Relaxed structures from a DFT study of the reaction Si-H* + Ta(NMe2)5 → Si-NMe2* + TaH(NMe2)4 (ligand's swap with surface hydrogen) on Si(100)-(2×1), with one H on each dimer atom

They can include metastable forms, forms that only their symmetry keeps from distorting, and reference structures, such as a clean host or a free molecule. Many lattices were held, and may come from another functional. Learned potentials proposed many of the starting structures, and made any amorphous part.

A slab (10 C, 54 H, 5 N, 56 Si and 1 Ta atoms), relaxed in r2SCAN+rVV10 with the first 32 atoms held:
126
Lattice="10.8715 0 0 0 10.8715 0 0 0 30" pbc="T T F"
H 0.806 0.806 6.005
H 6.239 0.804 6
H 1.912 1.912 6.005
H 7.35 1.914 6
H 3.524 3.524 6.005
H 8.957 3.522 6
H 4.63 4.63 6.005
H 10.068 4.632 6
H 0.804 6.239 6
H 6.242 6.242 6.005
H 7.348 7.348 6.005
H 1.914 7.35 6
H 3.522 8.957 6
H 8.959 8.959 6.005
H 4.632 10.068 6
H 10.066 10.066 6.005
Si 0 0 6.928
Si 5.436 0 6.928
Si 2.718 2.718 6.928
Si 8.154 2.718 6.928
Si 0 5.436 6.928
Si 5.436 5.436 6.928
Si 2.718 8.154 6.928
Si 8.154 8.154 6.928
Si 4.077 1.359 8.287
Si 9.513 1.359 8.287
Si 1.359 4.077 8.287
Si 6.795 4.077 8.287
Si 4.077 6.795 8.287
Si 9.513 6.795 8.287
Si 1.359 9.513 8.287
Si 6.795 9.513 8.287
Si 8.132 0.023 9.644
Si 5.46 2.693 9.642
Si 10.845 2.742 9.641
Si 8.176 5.413 9.642
Si 2.694 5.46 9.642
Si 0.021 8.131 9.643
Si 5.414 8.176 9.642
Si 2.743 10.849 9.639
Si 1.359 1.358 10.907
Si 4.077 4.076 10.913
Si 6.796 6.795 10.918
Si 9.51 9.511 10.921
Si 6.798 1.36 11.085
Si 9.506 4.074 11.082
Si 1.357 6.795 11.082
Si 4.082 9.517 11.079
Si 0.006 0.001 12.225
Si 2.712 2.719 12.221
Si 5.439 5.431 12.229
Si 8.149 8.154 12.24
Si 5.442 0.001 12.486
Si 8.153 2.717 12.494
Si 10.863 5.433 12.478
Si 2.721 8.158 12.472
Si 9.598 1.277 13.722
Si 3.997 1.44 13.709
Si 1.425 3.998 13.713
Si 6.712 4.151 13.738
Si 4.154 6.723 13.706
Si 9.43 6.863 13.725
Si 6.874 9.439 13.741
Si 1.288 9.586 13.714
Si 2.221 0.502 14.93
Si 0.515 2.205 14.943
Si 4.891 3.242 14.928
Si 3.205 4.947 14.917
Si 5.932 7.644 14.944
Si 10.377 8.648 14.931
Si 8.686 10.356 14.94
Si 7.64 5.943 14.954
H 2.631 0.118 16.314
H 0.148 2.589 16.339
H 5.195 2.889 16.34
H 2.831 5.323 16.314
H 5.517 8.006 16.331
H 10.762 8.267 16.324
H 8.364 10.731 16.344
H 7.406 1.926 16.429
H 8.017 5.567 16.351
H 5.698 0.344 17.239
C 7.678 2.164 17.471
H 8.752 2.374 17.485
H 8.295 8.165 17.585
H 7.116 9.489 17.584
H 7.146 3.091 17.739
H 10.553 10.49 17.716
H 1.1 0.626 18.074
C 7.636 8.78 18.225
C 5.955 0.691 18.258
N 7.344 1.074 18.362
H 5.287 1.54 18.48
C 0.413 10.743 18.49
H 6.888 8.085 18.649
H 1.008 9.838 18.696
H 5.719 10.755 18.956
H 9.769 4.162 19.106
N 8.381 9.456 19.257
H 0.018 2.821 19.41
H 9.807 7.898 19.412
N 10.625 0.359 19.679
Ta 8.638 0.552 19.821
C 10.077 3.403 19.846
H 7.56 4.111 19.929
C 9.103 8.466 20.041
N 8.968 2.548 20.208
H 1.457 1.385 20.414
H 8.415 7.733 20.495
C 0.689 0.664 20.738
C 7.864 3.365 20.681
H 10.469 3.958 20.716
H 9.673 8.936 20.846
H 6.993 2.749 20.919
H 6.616 9.515 21.042
H 1.218 10.627 21.07
N 7.865 0.234 21.629
H 0.173 1.093 21.601
H 8.139 3.927 21.589
C 6.87 10.088 21.934
H 5.952 10.547 22.33
H 8.947 1.741 22.621
H 7.242 9.391 22.7
C 8.224 0.956 22.839
H 7.338 1.419 23.3
H 8.658 0.273 23.584

A slab (10 C, 54 H, 5 N, 56 Si and 1 Ta atoms), relaxed in r2SCAN+rVV10 with the first 32 atoms held:
126
Lattice="10.8715 0 0 0 10.8715 0 0 0 30" pbc="T T F"
H 0.806 0.806 6.005
H 6.239 0.804 6
H 1.912 1.912 6.005
H 7.35 1.914 6
H 3.524 3.524 6.005
H 8.957 3.522 6
H 4.63 4.63 6.005
H 10.068 4.632 6
H 0.804 6.239 6
H 6.242 6.242 6.005
H 7.348 7.348 6.005
H 1.914 7.35 6
H 3.522 8.957 6
H 8.959 8.959 6.005
H 4.632 10.068 6
H 10.066 10.066 6.005
Si 0 0 6.928
Si 5.436 0 6.928
Si 2.718 2.718 6.928
Si 8.154 2.718 6.928
Si 0 5.436 6.928
Si 5.436 5.436 6.928
Si 2.718 8.154 6.928
Si 8.154 8.154 6.928
Si 4.077 1.359 8.287
Si 9.513 1.359 8.287
Si 1.359 4.077 8.287
Si 6.795 4.077 8.287
Si 4.077 6.795 8.287
Si 9.513 6.795 8.287
Si 1.359 9.513 8.287
Si 6.795 9.513 8.287
Si 8.133 0.018 9.643
Si 5.467 2.684 9.636
Si 10.846 2.741 9.642
Si 8.171 5.421 9.649
Si 2.691 5.462 9.636
Si 0.02 8.131 9.637
Si 5.413 8.18 9.647
Si 2.745 10.848 9.644
Si 1.355 1.354 10.912
Si 4.079 4.07 10.887
Si 6.801 6.815 10.934
Si 9.509 9.502 10.918
Si 6.794 1.344 11.086
Si 9.503 4.072 11.08
Si 1.357 6.803 11.073
Si 4.087 9.522 11.092
Si 2.728 2.717 12.205
Si 5.427 5.428 12.202
Si 0.001 10.853 12.225
Si 8.156 8.177 12.274
Si 8.154 2.694 12.483
Si 10.862 5.444 12.459
Si 2.715 8.165 12.474
Si 5.458 10.86 12.517
Si 9.602 1.253 13.72
Si 3.995 1.436 13.715
Si 1.437 4.014 13.665
Si 6.695 4.135 13.692
Si 4.15 6.719 13.684
Si 9.446 6.866 13.733
Si 1.283 9.592 13.729
Si 6.923 9.474 13.816
Si 2.203 0.525 14.939
Si 0.519 2.233 14.874
Si 4.88 3.256 14.919
Si 3.194 4.956 14.902
Si 7.635 5.906 14.903
Si 5.938 7.617 14.91
Si 10.395 8.641 14.968
Si 8.747 10.402 15.12
H 7.296 1.898 15.607
H 0.09 2.678 16.22
H 5.972 10.849 16.211
H 2.595 0.172 16.336
H 5.211 2.916 16.336
H 2.811 5.334 16.297
H 7.967 5.466 16.292
H 5.51 7.894 16.315
H 10.868 8.166 16.293
H 8.898 2.143 16.36
C 7.918 1.685 16.487
N 8.043 0.221 16.699
H 8.282 8.41 16.708
H 10.46 10.832 16.691
C 6.674 10.635 17.03
H 6.649 9.569 17.237
H 7.423 2.131 17.353
H 9.076 7.051 17.498
C 8.505 7.974 17.685
H 1.112 8.941 17.849
H 6.332 0.304 17.915
H 9.518 3.801 17.924
H 0.968 3.29 17.964
H 7.544 7.659 18.134
H 1.509 1.642 18.326
Ta 9.772 -0.001 18.476
N 9.239 8.872 18.536
N 10.316 1.981 18.645
C 0.832 2.436 18.642
H 2.507 9.775 18.557
C 9.476 3.153 18.816
C 1.513 9.355 18.774
H 8.436 2.882 18.993
N 0.634 10.379 19.306
H 10.156 7.246 19.536
H 1.651 8.538 19.498
H 7.139 9.594 19.543
H 1.127 2.782 19.646
H 9.817 3.767 19.665
C 9.539 8.131 19.757
N 8.422 0.336 19.988
H 8.614 7.763 20.229
H 6.325 0.134 20.252
C 7.246 10.399 20.267
H 2.158 0.4 20.467
H 10.062 8.751 20.485
C 1.134 0.011 20.567
H 0.498 0.81 20.951
H 9.448 1.91 20.952
C 8.539 1.321 21.051
H 7.68 2.011 21.08
H 7.312 9.955 21.273
H 1.164 10.078 21.319
H 8.566 0.812 22.027

A slab (10 C, 54 H, 5 N, 56 Si and 1 Ta atoms), relaxed in r2SCAN+rVV10 with the first 32 atoms held:
126
Lattice="10.8715 0 0 0 10.8715 0 0 0 30" pbc="T T F"
H 0.806 0.806 6.005
H 6.239 0.804 6
H 1.912 1.912 6.005
H 7.35 1.914 6
H 3.524 3.524 6.005
H 8.957 3.522 6
H 4.63 4.63 6.005
H 10.068 4.632 6
H 0.804 6.239 6
H 6.242 6.242 6.005
H 7.348 7.348 6.005
H 1.914 7.35 6
H 3.522 8.957 6
H 8.959 8.959 6.005
H 4.632 10.068 6
H 10.066 10.066 6.005
Si 0 0 6.928
Si 5.436 0 6.928
Si 2.718 2.718 6.928
Si 8.154 2.718 6.928
Si 0 5.436 6.928
Si 5.436 5.436 6.928
Si 2.718 8.154 6.928
Si 8.154 8.154 6.928
Si 4.077 1.359 8.287
Si 9.513 1.359 8.287
Si 1.359 4.077 8.287
Si 6.795 4.077 8.287
Si 4.077 6.795 8.287
Si 9.513 6.795 8.287
Si 1.359 9.513 8.287
Si 6.795 9.513 8.287
Si 8.129 0.022 9.643
Si 5.462 2.691 9.64
Si 10.85 2.74 9.642
Si 8.177 5.411 9.641
Si 2.696 5.457 9.642
Si 0.022 8.132 9.641
Si 5.414 8.178 9.642
Si 2.743 10.848 9.642
Si 1.362 1.358 10.916
Si 4.081 4.072 10.911
Si 6.798 6.795 10.914
Si 9.51 9.512 10.918
Si 6.794 1.356 11.086
Si 9.51 4.072 11.081
Si 1.36 6.798 11.078
Si 4.081 9.516 11.084
Si 10.869 0.003 12.229
Si 2.729 2.711 12.229
Si 5.438 5.433 12.222
Si 8.154 8.15 12.234
Si 5.437 0 12.496
Si 8.152 2.712 12.487
Si 10.87 5.436 12.47
Si 2.721 8.159 12.477
Si 9.588 1.279 13.73
Si 4 1.435 13.743
Si 1.44 4.006 13.697
Si 6.716 4.153 13.719
Si 4.156 6.72 13.708
Si 9.44 6.863 13.721
Si 6.876 9.432 13.732
Si 1.284 9.593 13.715
Si 2.193 0.513 14.945
Si 0.51 2.231 14.922
Si 4.917 3.248 14.939
Si 3.215 4.942 14.925
Si 7.65 5.934 14.939
Si 5.946 7.633 14.933
Si 10.38 8.648 14.932
Si 8.679 10.343 14.943
H 2.521 0.133 16.349
H 0.162 2.655 16.307
H 5.278 2.92 16.348
H 2.834 5.319 16.319
H 8.022 5.552 16.334
H 5.554 7.988 16.326
H 10.764 8.276 16.327
H 8.325 10.676 16.352
H 8.55 2.098 16.647
H 4.979 0.673 16.711
H 6.298 10.41 17.067
H 4.619 9.97 17.435
C 5.347 10.8 17.435
H 10.32 0.628 17.587
H 7.085 2.384 17.607
C 8.17 2.289 17.664
H 8.047 8.047 17.677
H 8.593 3.252 17.991
H 5.767 7.739 18.542
C 9.98 0.997 18.569
N 8.543 1.217 18.571
H 3.82 1.805 18.582
H 9.153 9.123 18.55
C 8.29 8.462 18.672
N 5.494 0.516 18.754
H 10.523 1.934 18.767
H 3.449 0.175 19.154
C 4.202 0.981 19.209
N 7.157 9.178 19.215
H 10.26 0.266 19.328
H 8.603 7.614 19.304
C 6.032 8.305 19.45
H 6.466 3.131 19.709
Ta 7.272 0.253 19.753
H 5.155 8.881 19.76
H 4.254 1.325 20.241
H 6.244 7.56 20.237
C 6.256 2.937 20.764
H 5.201 3.203 20.945
N 6.547 1.561 21.109
N 8.563 10.493 21.216
H 8.163 8.436 21.311
H 6.87 3.628 21.364
H 9.155 1.616 21.568
H 9.83 8.882 21.741
C 8.773 9.19 21.807
H 10.39 0.394 21.935
C 9.311 0.613 21.971
C 6.168 1.266 22.47
H 5.078 1.351 22.62
H 6.466 0.249 22.741
H 8.514 9.19 22.879
H 9.022 0.623 23.035
H 6.642 1.963 23.179

A slab (10 C, 54 H, 5 N, 56 Si and 1 Ta atoms), relaxed in r2SCAN+rVV10 with the first 32 atoms held:
126
Lattice="10.8715 0 0 0 10.8715 0 0 0 30" pbc="T T F"
H 0.806 0.806 6.005
H 6.239 0.804 6
H 1.912 1.912 6.005
H 7.35 1.914 6
H 3.524 3.524 6.005
H 8.957 3.522 6
H 4.63 4.63 6.005
H 10.068 4.632 6
H 0.804 6.239 6
H 6.242 6.242 6.005
H 7.348 7.348 6.005
H 1.914 7.35 6
H 3.522 8.957 6
H 8.959 8.959 6.005
H 4.632 10.068 6
H 10.066 10.066 6.005
Si 0 0 6.928
Si 5.436 0 6.928
Si 2.718 2.718 6.928
Si 8.154 2.718 6.928
Si 0 5.436 6.928
Si 5.436 5.436 6.928
Si 2.718 8.154 6.928
Si 8.154 8.154 6.928
Si 4.077 1.359 8.287
Si 9.513 1.359 8.287
Si 1.359 4.077 8.287
Si 6.795 4.077 8.287
Si 4.077 6.795 8.287
Si 9.513 6.795 8.287
Si 1.359 9.513 8.287
Si 6.795 9.513 8.287
Si 8.129 0.022 9.643
Si 5.459 2.692 9.642
Si 10.85 2.741 9.641
Si 8.177 5.414 9.641
Si 2.694 5.458 9.642
Si 0.021 8.132 9.643
Si 5.413 8.179 9.642
Si 2.743 10.849 9.641
Si 1.364 1.361 10.913
Si 4.076 4.073 10.913
Si 6.797 6.799 10.913
Si 9.509 9.512 10.92
Si 6.792 1.354 11.085
Si 9.511 4.076 11.079
Si 1.36 6.798 11.08
Si 4.08 9.517 11.083
Si 0.003 0.004 12.223
Si 2.722 2.714 12.234
Si 5.437 5.436 12.217
Si 8.149 8.154 12.241
Si 8.152 2.715 12.477
Si 10.87 5.437 12.475
Si 2.72 8.159 12.479
Si 5.436 10.87 12.497
Si 9.591 1.284 13.713
Si 4 1.436 13.74
Si 1.432 4.003 13.712
Si 6.718 4.153 13.707
Si 4.156 6.718 13.707
Si 9.439 6.867 13.724
Si 6.87 9.433 13.746
Si 1.285 9.595 13.715
Si 2.195 0.515 14.945
Si 0.5 2.222 14.934
Si 4.922 3.249 14.928
Si 3.217 4.941 14.925
Si 7.652 5.927 14.935
Si 5.945 7.621 14.942
Si 10.374 8.66 14.932
Si 8.677 10.365 14.934
H 2.54 0.138 16.346
H 0.126 2.612 16.326
H 5.299 2.92 16.332
H 2.846 5.318 16.322
H 8.02 5.533 16.328
H 5.549 7.939 16.344
H 10.76 8.286 16.325
H 8.33 10.75 16.328
H 5.668 0.665 16.694
H 8.273 2.081 17.017
H 6.381 10.011 17.242
H 4.619 10.182 17.163
C 5.556 10.706 17.415
H 7.977 7.849 17.644
H 10.114 0.672 17.865
C 7.876 2.12 18.047
H 6.792 2.222 17.995
H 8.901 9.325 17.981
H 4.495 2.091 18.44
C 8.485 8.426 18.436
H 8.289 3.039 18.5
N 5.54 0.28 18.789
H 3.471 0.697 18.801
N 8.247 0.946 18.808
H 9.317 7.809 18.807
C 9.697 0.852 18.87
C 4.436 1.171 19.047
H 10.156 1.782 19.243
H 6.498 6.941 19.429
H 10.011 0.035 19.523
N 7.568 8.761 19.51
Ta 7.081 10.62 20
H 4.417 1.465 20.1
C 7.055 7.561 20.148
H 4.467 9.214 20.15
H 7.88 6.947 20.541
H 6.392 7.813 20.976
H 8.587 2.304 21.06
C 4.431 9.663 21.145
H 3.551 10.325 21.188
N 5.662 10.377 21.445
N 8.327 0.274 21.515
C 8.83 1.585 21.846
H 4.266 8.861 21.88
H 9.924 1.575 21.978
H 8.246 9.199 22.312
C 8.667 10.182 22.542
H 9.759 10.07 22.625
C 5.55 0.113 22.755
H 4.655 0.755 22.819
H 8.402 1.962 22.792
H 6.423 0.726 22.975
H 5.449 10.224 23.545
H 8.296 10.479 23.537

A slab (10 C, 54 H, 5 N, 56 Si and 1 Ta atoms), relaxed in r2SCAN+rVV10 with the first 32 atoms held:
126
Lattice="10.8715 0 0 0 10.8715 0 0 0 30" pbc="T T F"
H 0.806 0.806 6.005
H 6.239 0.804 6
H 1.912 1.912 6.005
H 7.35 1.914 6
H 3.524 3.524 6.005
H 8.957 3.522 6
H 4.63 4.63 6.005
H 10.068 4.632 6
H 0.804 6.239 6
H 6.242 6.242 6.005
H 7.348 7.348 6.005
H 1.914 7.35 6
H 3.522 8.957 6
H 8.959 8.959 6.005
H 4.632 10.068 6
H 10.066 10.066 6.005
Si 0 0 6.928
Si 5.436 0 6.928
Si 2.718 2.718 6.928
Si 8.154 2.718 6.928
Si 0 5.436 6.928
Si 5.436 5.436 6.928
Si 2.718 8.154 6.928
Si 8.154 8.154 6.928
Si 4.077 1.359 8.287
Si 9.513 1.359 8.287
Si 1.359 4.077 8.287
Si 6.795 4.077 8.287
Si 4.077 6.795 8.287
Si 9.513 6.795 8.287
Si 1.359 9.513 8.287
Si 6.795 9.513 8.287
Si 8.13 0.023 9.644
Si 5.46 2.693 9.642
Si 10.848 2.741 9.641
Si 8.177 5.412 9.641
Si 2.694 5.459 9.643
Si 0.021 8.132 9.642
Si 5.413 8.177 9.642
Si 2.743 10.848 9.641
Si 1.361 1.359 10.912
Si 4.078 4.076 10.913
Si 6.796 6.795 10.914
Si 9.511 9.512 10.919
Si 6.795 1.36 11.085
Si 9.509 4.074 11.081
Si 1.356 6.797 11.081
Si 4.079 9.514 11.082
Si 0.004 0.002 12.227
Si 2.72 2.717 12.226
Si 5.439 5.433 12.226
Si 8.149 8.153 12.234
Si 5.437 0 12.487
Si 8.152 2.718 12.489
Si 10.866 5.435 12.477
Si 2.719 8.157 12.478
Si 9.592 1.279 13.721
Si 3.999 1.438 13.724
Si 1.434 4.001 13.711
Si 6.716 4.156 13.729
Si 4.153 6.718 13.709
Si 9.431 6.866 13.722
Si 6.871 9.437 13.732
Si 1.287 9.592 13.719
Si 2.21 0.511 14.944
Si 0.507 2.218 14.935
Si 4.917 3.235 14.938
Si 3.218 4.936 14.928
Si 5.931 7.645 14.94
Si 10.373 8.652 14.929
Si 8.675 10.356 14.937
Si 7.641 5.946 14.951
H 2.598 0.134 16.336
H 0.127 2.623 16.32
H 5.27 2.875 16.34
H 2.84 5.315 16.322
H 8.019 5.567 16.346
H 5.516 8.015 16.326
H 10.758 8.266 16.319
H 8.335 10.72 16.339
H 6.207 0.403 16.863
H 7.928 2.099 16.89
H 7.405 8.564 17.619
H 10.072 0.592 17.68
C 6.182 0.405 17.967
C 7.768 2.167 17.981
H 9.055 9.051 18.043
H 0.519 10.305 17.952
H 6.961 2.9 18.135
H 5.348 1.071 18.252
H 5.948 10.268 18.307
C 0.005 0.316 18.366
H 0.734 1.14 18.388
H 8.678 2.565 18.436
C 8.161 8.55 18.424
N 7.439 0.859 18.524
H 8.419 7.493 18.606
H 5.724 8.399 19.513
N 7.691 9.179 19.64
N 10.355 0.042 19.692
Ta 8.434 0.128 20.163
C 6.58 8.456 20.208
H 6.232 2.399 20.288
H 1.091 9.676 20.286
H 6.857 7.415 20.445
H 7.229 3.839 20.601
C 0.55 10.575 20.618
H 1.283 0.523 20.684
C 6.999 2.817 20.945
N 8.177 1.985 20.955
H 6.235 8.938 21.126
H 9.525 3.52 21.479
H 9.262 8.505 21.568
H 0.154 10.389 21.617
C 9.187 2.535 21.839
H 10.06 1.88 21.896
H 6.56 2.918 21.953
N 8.327 10.326 22.082
C 8.784 8.988 22.423
H 7.958 8.342 22.76
H 8.811 2.678 22.866
H 7.258 1.018 22.99
C 7.658 0.034 23.228
H 9.512 9.033 23.248
H 6.823 10.268 23.564
H 8.342 0.132 24.086

A slab (10 C, 54 H, 5 N, 56 Si and 1 Ta atoms), relaxed in r2SCAN+rVV10 with the first 32 atoms held:
126
Lattice="10.8715 0 0 0 10.8715 0 0 0 30" pbc="T T F"
H 0.806 0.806 6.006
H 6.239 0.804 6
H 1.912 1.912 6.006
H 7.35 1.914 6
H 3.524 3.524 6.006
H 8.957 3.522 6
H 4.63 4.63 6.006
H 10.068 4.632 6
H 0.804 6.239 6
H 6.242 6.242 6.006
H 7.348 7.348 6.006
H 1.914 7.35 6
H 3.522 8.957 6
H 8.959 8.959 6.006
H 4.632 10.068 6
H 10.066 10.066 6.006
Si 0 0 6.928
Si 5.436 0 6.928
Si 2.718 2.718 6.928
Si 8.154 2.718 6.928
Si 0 5.436 6.928
Si 5.436 5.436 6.928
Si 2.718 8.154 6.928
Si 8.154 8.154 6.928
Si 4.077 1.359 8.287
Si 9.513 1.359 8.287
Si 1.359 4.077 8.287
Si 6.795 4.077 8.287
Si 4.077 6.795 8.287
Si 9.513 6.795 8.287
Si 1.359 9.513 8.287
Si 6.795 9.513 8.287
Si 8.132 0.022 9.644
Si 5.464 2.69 9.641
Si 10.849 2.74 9.642
Si 8.177 5.413 9.643
Si 2.695 5.459 9.641
Si 0.02 8.134 9.644
Si 5.413 8.179 9.642
Si 2.741 10.849 9.644
Si 1.356 1.357 10.918
Si 4.08 4.072 10.904
Si 6.796 6.799 10.914
Si 9.51 9.515 10.924
Si 6.798 1.354 11.087
Si 9.509 4.071 11.082
Si 1.358 6.799 11.078
Si 4.081 9.516 11.084
Si 10.869 0.003 12.243
Si 2.725 2.715 12.22
Si 5.438 5.43 12.216
Si 8.146 8.159 12.24
Si 8.156 2.709 12.491
Si 10.869 5.436 12.469
Si 2.717 8.159 12.477
Si 5.442 10.869 12.495
Si 9.589 1.278 13.749
Si 4 1.436 13.722
Si 1.438 4.004 13.696
Si 6.717 4.151 13.713
Si 4.152 6.715 13.697
Si 9.434 6.865 13.712
Si 1.286 9.591 13.728
Si 6.873 9.436 13.753
Si 2.214 0.513 14.946
Si 0.522 2.227 14.93
Si 4.914 3.244 14.921
Si 3.214 4.94 14.919
Si 7.65 5.931 14.932
Si 5.936 7.621 14.931
Si 10.374 8.64 14.936
Si 8.674 10.35 14.976
H 2.595 0.149 16.342
H 0.179 2.661 16.315
H 5.271 2.895 16.324
H 2.839 5.317 16.315
H 8.028 5.548 16.324
H 5.519 7.941 16.326
H 10.775 8.218 16.309
H 8.313 10.717 16.383
H 5.481 0.466 16.73
H 8.785 2.993 17.097
H 7.186 2.255 17.335
H 6.186 9.815 17.305
H 10.322 0.904 17.548
H 0.291 10.213 17.466
H 7.664 7.705 17.644
C 5.587 10.674 17.609
C 7.991 2.791 17.838
H 4.571 10.319 17.856
C 10.836 0.149 18.144
H 9.229 8.427 18.071
H 7.609 3.775 18.159
H 5.151 2.301 18.41
C 8.305 8.025 18.484
H 0.886 0.6 18.553
N 6.199 0.474 18.728
H 10.42 2.917 18.816
N 8.494 2.023 18.954
H 5.729 8.134 18.971
H 8.542 7.113 19.057
C 5.366 1.563 19.199
N 9.975 10.526 19.189
N 7.639 9.013 19.301
H 0.186 8.703 19.379
Ta 8.028 0.128 19.551
H 4.395 1.18 19.554
C 9.629 2.708 19.553
C 6.379 8.477 19.792
H 5.842 2.094 20.027
H 9.317 3.678 19.972
C 10.673 9.537 19.989
H 10.066 2.112 20.358
H 6.558 7.608 20.445
H 5.83 9.228 20.366
H 0.668 9.99 20.496
H 10.017 9.113 20.752
N 7.836 0.336 21.515
H 7.645 2.432 21.483
H 7.993 9.155 21.952
C 7.664 1.607 22.196
C 7.889 10.111 22.467
H 6.724 1.621 22.769
H 8.485 1.787 22.908
H 6.973 10.075 23.076
H 8.738 10.228 23.157

A slab (2 C, 29 H, 1 N and 56 Si atoms), relaxed in r2SCAN+rVV10 with the first 32 atoms held:
88
Lattice="10.8715 0 0 0 10.8715 0 0 0 30" pbc="T T F"
H 0.806 0.806 6.005
H 6.239 0.804 6
H 1.912 1.912 6.005
H 7.35 1.914 6
H 3.524 3.524 6.005
H 8.957 3.522 6
H 4.63 4.63 6.005
H 10.068 4.632 6
H 0.804 6.239 6
H 6.242 6.242 6.005
H 7.348 7.348 6.005
H 1.914 7.35 6
H 3.522 8.957 6
H 8.959 8.959 6.005
H 4.632 10.068 6
H 10.066 10.066 6.005
Si 0 0 6.928
Si 5.436 0 6.928
Si 2.718 2.718 6.928
Si 8.154 2.718 6.928
Si 0 5.436 6.928
Si 5.436 5.436 6.928
Si 2.718 8.154 6.928
Si 8.154 8.154 6.928
Si 4.077 1.359 8.287
Si 9.513 1.359 8.287
Si 1.359 4.077 8.287
Si 6.795 4.077 8.287
Si 4.077 6.795 8.287
Si 9.513 6.795 8.287
Si 1.359 9.513 8.287
Si 6.795 9.513 8.287
Si 8.13 0.023 9.643
Si 5.46 2.693 9.642
Si 10.848 2.74 9.641
Si 8.176 5.414 9.642
Si 2.695 5.458 9.641
Si 0.022 8.13 9.641
Si 5.414 8.178 9.642
Si 2.74 10.849 9.641
Si 1.358 1.358 10.915
Si 4.077 4.074 10.914
Si 6.799 6.8 10.917
Si 9.51 9.51 10.915
Si 6.793 1.357 11.085
Si 9.508 4.073 11.079
Si 1.359 6.794 11.08
Si 4.08 9.517 11.079
Si 2.718 2.716 12.23
Si 5.439 5.435 12.223
Si 8.153 8.161 12.24
Si -0.001 10.867 12.227
Si 8.153 2.713 12.486
Si 10.869 5.429 12.474
Si 2.723 8.155 12.472
Si 5.44 10.866 12.487
Si 9.589 1.274 13.723
Si 4.001 1.434 13.724
Si 1.429 3.997 13.716
Si 6.716 4.154 13.722
Si 4.155 6.72 13.709
Si 9.44 6.862 13.717
Si 6.885 9.452 13.742
Si 1.289 9.586 13.711
Si 2.208 0.505 14.938
Si 0.506 2.207 14.938
Si 4.911 3.243 14.932
Si 3.213 4.941 14.923
Si 7.645 5.945 14.936
Si 5.941 7.648 14.929
Si 10.387 8.639 14.927
Si 8.702 10.362 14.988
H 7.984 1.967 16.169
H 2.585 0.124 16.332
H 0.127 2.586 16.332
H 5.263 2.902 16.342
H 2.843 5.318 16.32
H 8.018 5.568 16.334
H 5.546 7.999 16.326
H 10.793 8.253 16.312
N 8.413 10.829 16.628
H 6.645 1.097 16.947
C 7.74 1.21 16.922
H 8.648 8.88 17.389
C 8.17 9.827 17.653
H 7.096 9.638 17.799
H 8.061 1.592 17.899
H 8.587 10.16 18.612

A slab (2 C, 29 H, 1 N and 56 Si atoms), relaxed in r2SCAN+rVV10 with the first 32 atoms held:
88
Lattice="10.8715 0 0 0 10.8715 0 0 0 30" pbc="T T F"
H 0.806 0.806 6.005
H 6.239 0.804 6
H 1.912 1.912 6.005
H 7.35 1.914 6
H 3.524 3.524 6.005
H 8.957 3.522 6
H 4.63 4.63 6.005
H 10.068 4.632 6
H 0.804 6.239 6
H 6.242 6.242 6.005
H 7.348 7.348 6.005
H 1.914 7.35 6
H 3.522 8.957 6
H 8.959 8.959 6.005
H 4.632 10.068 6
H 10.066 10.066 6.005
Si 0 0 6.928
Si 5.436 0 6.928
Si 2.718 2.718 6.928
Si 8.154 2.718 6.928
Si 0 5.436 6.928
Si 5.436 5.436 6.928
Si 2.718 8.154 6.928
Si 8.154 8.154 6.928
Si 4.077 1.359 8.287
Si 9.513 1.359 8.287
Si 1.359 4.077 8.287
Si 6.795 4.077 8.287
Si 4.077 6.795 8.287
Si 9.513 6.795 8.287
Si 1.359 9.513 8.287
Si 6.795 9.513 8.287
Si 8.13 0.023 9.643
Si 5.46 2.694 9.642
Si 10.848 2.74 9.642
Si 8.177 5.413 9.641
Si 2.695 5.458 9.642
Si 0.023 8.131 9.642
Si 5.413 8.178 9.641
Si 2.739 10.85 9.642
Si 1.354 1.356 10.919
Si 4.078 4.075 10.914
Si 6.796 6.797 10.914
Si 9.513 9.513 10.915
Si 6.798 1.361 11.085
Si 9.508 4.072 11.079
Si 1.36 6.795 11.08
Si 4.079 9.516 11.079
Si 10.863 0.001 12.239
Si 2.718 2.715 12.227
Si 5.438 5.435 12.226
Si 8.158 8.153 12.229
Si 5.439 0 12.482
Si 8.158 2.713 12.491
Si 10.869 5.429 12.472
Si 2.723 8.156 12.475
Si 9.572 1.265 13.746
Si 4.001 1.435 13.723
Si 1.432 3.998 13.711
Si 6.718 4.154 13.723
Si 4.156 6.722 13.714
Si 9.439 6.862 13.713
Si 6.875 9.435 13.722
Si 1.289 9.585 13.715
Si 2.209 0.506 14.937
Si 0.506 2.21 14.931
Si 4.913 3.242 14.932
Si 3.213 4.94 14.924
Si 7.647 5.945 14.938
Si 5.944 7.646 14.937
Si 10.387 8.638 14.926
Si 8.659 10.316 14.989
H 6.167 0.087 16.181
H 2.585 0.129 16.333
H 0.155 2.603 16.329
H 5.259 2.892 16.341
H 2.839 5.314 16.32
H 8.025 5.57 16.333
H 5.563 8.024 16.33
H 10.774 8.235 16.312
N 8.189 10.586 16.632
C 6.915 0.338 16.939
H 6.991 1.436 16.99
H 10.14 10.379 17.397
C 9.19 10.854 17.653
H 9.371 1.061 17.781
H 6.544 10.853 17.909
H 8.858 10.451 18.618
